Within LC-ωPBE-D3(BJ)/SMD//B3LYP-D4, aqueous-phase Si–N bond cleavage by H2O, assisted by H<sub>3</sub>PO<sub>4</sub>, at the SiF<sub>2</sub>-NH linkage of the ring SiF<sub>2</sub>NH(SiH<sub>2</sub>NH)<sub>2</sub> (cluster model of silicon nitride) (3 further explicit waters, etchant at 1 mol/L, associative path) (remark: this method missed its lab check) is found to have a Gibbs energy of the reactant complex relative to the separated reactants (25 °C) of 28.1 kJ/mol, a Gibbs energy of the first intermediate relative to the separated reactants (adduct, 25 °C) of 21.2 kJ/mol, a Gibbs energy of the second transition state relative to the separated reactants (H transfer, 25 °C) of 22.1 kJ/mol, a Gibbs energy of the second intermediate relative to the separated reactants (adduct, 25 °C) of -0.1 kJ/mol, a Gibbs energy of the third transition state relative to the separated reactants (Si-O forms, 25 °C) of 36.5 kJ/mol and a Gibbs energy of the third intermediate relative to the separated reactants (adduct, 25 °C) of -0.2 kJ/mol. Within LC-ωPBE-D3(BJ)/SMD//B3LYP-D4, the aqueous cleavage of the Hf-N bond of Hf(OH)3-NHHf(OH)3 (a cluster model of the oxidised surface of a nitride of Hf) by HF with H3O⁺ (3 further explicit waters, etchant at 1 mol/L, its parts already together, a path on which the metal first binds the new group) (remark: this method missed its lab check; includes the metal's uptake of water; the metal may hold too few waters; forms with a further bridge, which can be much lower, were left out) is found to have a Gibbs energy of the reactant complex relative to the separated reactants (25 °C) of -232.6 kJ/mol, a Gibbs energy of the first transition state relative to the separated reactants (Hf-F forms, 25 °C) of -195.9 kJ/mol, a Gibbs energy of the second transition state relative to the separated reactants (Hf-N breaks and H transfer, 25 °C) of -206.4 kJ/mol and a Gibbs energy of the product complex relative to the separated reactants (25 °C) of -344.4 kJ/mol.